First-principles data

InGaZnO4 in a low-density amorphous state at 5.53 g/cm³, In atom (neighbours O at 2.07, 2.11, 2.15, 2.15 and 2.29 Å; H at 2.01 Å; nearest metal Ga at 3.00 Å; 2.01 Å from the defect) at an O vacancy holding one H (charge 0; as H on metal; the missing O was bonded to 2 In, 1 Ga and 1 Zn; nearest metals Zn at 1.6 Å, In at 2.1 Å, In at 2.7 Å, Ga at 3.2 Å and Zn at 3.5 Å) by LAK on r²SCAN geometries (remark: a learned potential made the glass; this form is never the stable one in HSE06) -> atomic s spin population ρs in the PAW sphere 0.010 electrons, atomic p spin population (PAW sphere) 0.015 electrons, nd↑ − nd↓ in the atom's PAW sphere 0.008 electrons